## diffusive transport of hafnium along the Ir(111)/TiN(111) coincidence interface (TiN terminated by Ti), 16:13 lattice match, 13.9° rotation, strains of 0.8% and 0.8% in TiN
GGA-PBEsol results
remark: the same calculation in r2SCAN missed its lab check; an idealized interface; metastable, as the host can rebuild around the defect
E$_{m}$ of the substitutional Hf–Ir vacancy pair along [$\bar{1}$01]: 2.78 eV
E$_{m}$ of the substitutional Hf–Ir vacancy pair along [1$\bar{2}$1]: 2.78 eV